Simulation summary

## In₃S₂ (C2/m)
HSE06 results
volume per atom: 24.9 Å³ per atom

## PtZrY (P4/nmm)
PBEsol results
compression modulus: 100 GPa

## monoclinic SnCu₂S₃, pressure: 9 GPa
HSE06 results
calculated lowest direct band-gap energy E_dir: 0.985 eV

## ordered Cs₀.₅Rb₀.₅BrF (I4mm)
HSE06 results
remark: doubtful
directional harmonic mean hole mass ⟨1/mh*⟩⁻¹: 2.588 m_0

## ZnMg₂BN₃ (P6₃/mmc)
optB86b-vdW results
directional harmonic mean hole mass ⟨1/mh*⟩⁻¹: 0.439 m_0

## Cu₃TiSc₂ (Cmmm), constrained to the Sc₂TiPd₃ lattice
PBEsol+DMFT results
max. long-lived d moment (PM state): 0.635 μ_B
largest instantaneous d-electron local moment: 1.760 μ_B
ratio of the quasiparticle effective mass to the band mass: 1.287

## CoMnRhTi₃ (I4/mmm)
PBEsol results
ΔHf: -0.55 eV atom⁻¹

## AlNb₈ (Fmmm)
SevenNet-l3i5 (machine-learned potential) results
frequency of the lowest Γ-point optical mode (negative values denote imaginary frequencies): 70.00 cm-1

## CrWSi₂C₄ (P3m1), constrained to the WMoSi₂C₄ lattice
r²SCAN results
electronic density of states near the Fermi level (within about 0.2 eV): 0.226 states/eV per atom
DOS spin polarization near EF: 66.66 %
max. atomic spin moment ms: 2.147 μ_B

## CdBa₂SeO₆ (Fm-3m)
HSE06 results
frequency of the lowest Γ-point optical mode (negative values denote imaginary frequencies): 87.31 cm-1

## ZnCuMg (Pm)
HISS results
electronic density of states near the Fermi level (within about 0.2 eV): 0.180 states/eV per atom

## Cd₂GeS₄ (I-4)
LDA results
ΔHf: -0.57 eV atom⁻¹